[optB88-vdW] MnSnS3 in P2_1/m, spins alternating (010) planes: computed band gap E_g = 0.00 eV
[PBEsol] PbSnMg2Se4 in R3m: computed band gap E_g = 0.25 eV